DFT results

crystal & symmetry & system & functional & remark & result \\
\hline
GaN(0001) with OH on 75% and H$_{2}$O on 25% of the top-layer Ga atoms & - & reaction O-H* + WF6 → O-WF5* + HF (first ligand exchange), 1.05 nm² surface cell & transition-state theory on r2SCAN+rVV10 & this method missed its lab check on barriers; a higher saddle may lie on the way; other bonds change too; the polar slab has an unscreened field & log10 of the rate coefficient in s⁻¹ for crossing the barrier out of the adsorbed state at 100 °C 1.1; log10 of the rate coefficient in s⁻¹ for crossing the barrier out of the adsorbed state at 200 °C 3.8; log10 of the rate coefficient in s⁻¹ for crossing the barrier out of the adsorbed state at 300 °C 5.6; log10 of the rate coefficient in s⁻¹ for crossing the barrier out of the adsorbed state at 400 °C 6.9 \\
bare Mo(110) surface & - & band of the antisymmetric Ta-Cl stretch of Cl bonded to Mo and Ta (mixed with the symmetric Mo-Cl stretch of Cl bonded to three Mo; one mode per cell) at the reacting site after the step TaCl5 → TaCl4* + Cl*, cell area 1.1 nm² & rev-vdW-DF2 & such values missed their lab check in r2SCAN+rVV10; the product may have lower forms & vibrational frequency in the harmonic approximation 303 1/cm \\
reaction SiH$_{3}$-OH + H2O (Si–O cleavage, aq) & - & associative mechanism, in pure water, 3 extra water molecules treated explicitly & ωB97M-V/SMD//B3LYP-D4 & this method missed its lab check; in ωB97M-V/SMD it lies below a neighboring minimum, so is no barrier from that side & G(TS1) − ΣG(isolated reactants) at 25 °C (Si–O bond formation and 2 H transfers) 93.5 kJ/mol; G(TS2) − ΣG(isolated reactants) for Si–O bond breaking with 2 H transfers at 25 °C 92.9 kJ/mol \\
Si$_{28}$B$_{6}$P$_{4}$O$_{75}$ glass (a borophosphosilicate with Si, B and P in the atomic proportions 14:3:2) & - & reaction P-O + HBr → P-Br + H-O of one molecule with one P-O bond, mean value for 3 representative bonds & r2SCAN+rVV10 & this method missed its lab check on reaction energies; the glass is a bond-switching model; at some sites it includes a lasting rearrangement of the glass & E(product) − E(empty glass) − E(free molecule) 0.75 eV \\
ordered ZnSe$_{0.25}$S$_{0.75}$ & P$\bar{4}$3m & Si in an interstitial position, ordered phase of the alloy, optimal growth conditions for incorporation, Si chemical potential 0 eV relative to its elemental reference & r2SCAN with HSE06 band edges & a lower state may be missing; not checked against measurements & E$_{form}$ at the VBM (q = +2) 1.39 eV; E$_{form}$ at the VBM (q = +1) 2.77 eV; E$_{form}$ at the VBM (q = 0) 4.27 eV; E$_{form}$ at the VBM (q = -1) 6.99 eV; E$_{form}$ at the VBM (q = -2) 9.82 eV; formation energy for E$_{F}$ in the middle of the band gap 4.27 eV \\
atomic Cl adsorbed on Si-terminated CoSi2(111) precovered with 0.7 iPr-dad per nm² & - & 1.49 nm² cell, iPr-dad: 1,4-diisopropyl-1,4-diazabutadiene & rev-vdW-DF2 & this method missed its lab check on clean surfaces & binding energy to the surface (negative if bound) -3.29 eV \\
homogeneous gas-phase protolytic reaction between RhF$_{6}$ and H$_{2}$O$_{2}$ producing Rh(OOH)F$_{5}$ and HF & - & - & r2SCAN-D4//ωB97X-D3(BJ) & the same calculation in ωB97M-V missed its lab check on activation energies; part of the path wasn't followed, so the barrier may be higher & enthalpy barrier at 298 K with respect to the free reactants on the doublet potential energy surface 79.1 kJ/mol \\
low-density non-crystalline InGaZnO$_{4}$ (mass density 4.75 g/cm³) & - & O atom (bonded to 2 In and 1 Ga; to 2 In, 1 Ga and 1 Zn without the defect; 3.17 Å from the defect) at an O vacancy with one H 4.1 Å away (charge +1; as H on metal; the missing O was bonded to 2 Ga and 1 Zn; the metals nearest to the vacant site are Zn at 2.0 Å, Ga at 2.5 Å, Ga at 3.3 Å, In at 3.6 Å and In at 3.7 Å) & r2SCAN meta-GGA & such values missed their lab check; a learned potential made the glass; includes a lasting rearrangement of the glass & nuclear quadrupole coupling constant C_Q of ¹⁷O 4.30 MHz; EFG asymmetry parameter η 0.29 \\